First-principles data

WC predicts that rock-salt ZrC in Fm-3m has a density of states within about 0.4 eV of the Fermi level of 0.159 states/eV per atom, a shear modulus (Hill average) of 171.3 GPa, a Young's modulus (Hill average) of 413.3 GPa, an elastic constant C11 of 492.1 GPa, an elastic constant C12 of 106.2 GPa and an elastic constant C44 of 158.2 GPa. In experiments on it, the shear modulus is 170 GPa (cubic, polycrystal, 293 K), the Young's modulus is 400 GPa (298 K), the C11 is 472 GPa (cubic, single crystal, 298 K), the C12 is 98.7 GPa (cubic, single crystal, 298 K) and the C44 is 159.3 GPa (rock salt, single crystal).
DFT-PBE predicts that K₅Cl₃Br₂ in C2/m, no. 12 has a lattice constant a of 15.29 Å, a lattice constant b of 4.599 Å, a lattice constant c of 11.28 Å and a β of the conventional cell of 119.5 °.
DFT (LDA) gives a neutral Ag interstitial in AgBiS2 in R-3m (28-atom cell, from the pure elements) a formation energy of 1.9 eV.
PW91 gives a (111) slab of PtAg₃ intermetallic in Pm-3m, no. 221 (4.6 Å slab) (remark: doubtful) a density of states within about 0.2 eV of the Fermi level of 0.351 states/eV per atom.
DFT-PBE gives In₂GaAs₂Sb(010) surface in Imm2, no. 44 (13.1 Å slab) an ionization energy of 4.6 eV.
PBE+D4 gives a (11-20) slab of gallium aluminum phosphide (GaAl₄P₅) in R3m, no. 160 (3.9 Å slab) an electron affinity of 4.0 eV.
DFT-PBEsol gives W₃Ta₃B₂P₂ in Amm2, no. 38 a density of states within about 0.4 eV of the Fermi level of 0.512 states/eV per atom.
DFT (LDA) gives a N_O center (site 1 of 6) in Ba₃Sr₃P₄O₁₆ in C2/m, no. 12 (1 out of 16) a net spin moment of the cell of 1 μB and a largest spin moment on one atom of 0.628 μB.
DFT-PBEsol gives titanium palladium silicide (TiPdSi₂) in Pmn2₁, no. 31 a formation energy of -0.6 eV per atom.
DFT-PBEsol predicts that a Fᵢ× center in B1 NaF (cell size N_atoms = 32) (remark: doubtful) has a net spin moment of the cell of 1 μB.
DFT-PBE gives a neutral Sr vacancy in rock-salt SrO in Fm-3m (32-atom cell) a net spin moment of the cell of 2 μB and a largest spin moment on one atom of 0.242 μB.
DFT (LDA) predicts that an atomically thin sheet of ZrPtS₂Se₂ in Pm, no. 6 (1-layer slab) has a theoretical band gap of 0.6 eV.
DFT-PBE predicts that a (010) thin film of cadmium tin oxide (Cd₂SnO₄) (thickness ≈ 10 Å, Ge substituted for the outermost Cd) has an electron affinity of 4.7 eV.
DFT-PBEsol gives a Pd_Pt center in MnFe₃Pt₂Ni₂ intermetallic in Pmmm, no. 47 (1 out of 8) a density of states within about 0.4 eV of the Fermi level of 1.103 states/eV per atom, a spin polarisation near the Fermi level of -32.77 %, a net spin moment of the cell of 54.06 μB and a largest spin moment on one atom of 2.999 μB.
DFT-PBE predicts that the (11-20) surface of Na3LiS4 in P-6m2 (10.8 Å film) (remark: doubtful: it includes the strain energy of another functional's geometry) has a surface energy of 0.3 J/m².
PET-OMat-S (machine-learned potential) gives Sc₂NiAl₃ intermetallic in P-3m1, no. 164 a shear modulus (Hill average) of 30.46 GPa, a Young's modulus (Hill average) of 81.71 GPa, a highest zone-centre vibration of the computed cell of 360.1 cm⁻¹, a Poisson's ratio (Hill average) of 0.341, a longitudinal speed of sound in a polycrystal of 5.782 km/s and a transverse speed of sound in a polycrystal of 2.837 km/s.
DFT-PBEsol predicts that manganese cobalt oxide (MnCo₃O₄) in C2/m, no. 12 has a lattice constant a of 5.503 Å, a lattice constant b of 9.860 Å and a lattice constant c of 2.797 Å.
DFT-PBE gives CsRb₅O₂Br₂ in I4/mmm, no. 139 (remark: doubtful: the cell and its end members may not have kept one structure) an energy of mixing from Rb3OBr and Cs3OBr in the Pm-3m structure of 1.464 meV/atom.
PBE+D3(BJ) predicts that a (010) slab of indium gallium aluminum nitride (InGaAl₂N₄) in Cm, no. 8 (6.4 Å slab) (remark: doubtful: it includes the strain energy of another functional's geometry) has a surface energy of 2.0 J/m².
DFT-PBEsol gives a (110) slab of gallium arsenide (GaAs) (14.1 Å slab) a theoretical smallest direct gap of 0.901 eV. Measurements on bulk GaAs (F-43m) find a band gap of 1.42 eV (300 K, bulk).
PW91 predicts that the (010) surface of marcasite FeTe2 in Pnnm (9.2 Å film) (remark: doubtful) has a density of states within about 0.2 eV of the Fermi level of 0.801 states/eV per atom.
DFT-PBE predicts that a (100) slab of magnesium mercury telluride (MgHg₄Te₅) in I-4m2, no. 119 (6.9 Å slab) has an electron affinity of 3.8 eV.
PET-OMat-S (machine-learned potential) gives a (10-10) slab of zirconium tantalum nitride (ZrTaN₂) in P-3m1, no. 164 (5.2 Å slab) a surface energy of 1.4 J/m².
DFT-PBE gives the (11-20) surface of CdCaAsCl in P-6m2 (9.3 Å film) an electron affinity of 3.0 eV.